DFT results

With HSE06 (relaxed in HSE06) + transition-state theory with r²SCAN prefactors, we obtain for O-vacancy defect in a-InGaZnO₄ cooled at 270 K ps⁻¹ (mean over samples) (remark: a learned potential made the glass; not checked against measurements) an effective activation energy of defect diffusion, charge state +2, 100 to 400 °C of 1.43 eV.